Simulation summary

1. α-cristobalite SiO2(101) with 4.9 × 10¹⁴ NH2 cm⁻², etch step (*O)3Si(NH2) + H2O(g) → (*O)2Si(NH2)(OH) + *OH (H2O breaking the Si-O back bond), 1.63 nm² slab model: HSE06-D3(BJ)//r2SCAN+rVV10 with a CCSD(T) cluster correction (remark: r2SCAN+rVV10 missed its lab check on barriers; the surface is metastable, as it has a lower form) activation energy from the adsorbed state 1.88 eV, ETS (relative to separated reactants) 1.42 eV, reverse barrier 1.38 eV
2. Ge(100) 2×1 with both atoms of every dimer bearing one H, etch step I(g) → I (on its neighbour Ge), with the surface's Ge-Ge (the named bond) parted, and Ge-H formed (the first reaction of I• near the Ge-Ge dimer bond of (*Ge)2(*GeH)GeI), A = 1.28 nm² per surface cell: HSE06-D3(BJ)//r2SCAN+rVV10 (remark: this method missed its lab check on barriers; a barrierless path may exist; another bond may react more easily; its electronic state is in doubt; semilocal DFT tends to lower or remove radicals' barriers) activation energy from the adsorbed state 0.01 eV, reverse barrier 0.42 eV